First-principles data

Crystal; Case; Method; Remark; Zinc-67 quadrupolar coupling C_Q [MHz]
amorphous InGaZnO4 of low density (4.75 g/cm³); "Zn atom (bonded to 4 O; 3.36 Å from the defect) at an O vacancy holding one H (charge +1; as H on metal; the missing O was bonded to 1 In and 3 Zn; nearest metals Zn at 1.9 Å, In at 1.9 Å, Zn at 2.0 Å, Zn at 3.1 Å and Zn at 3.2 Å)"; LAK on r2SCAN geometries; "such values missed their lab check; a learned potential made the glass"; -22.4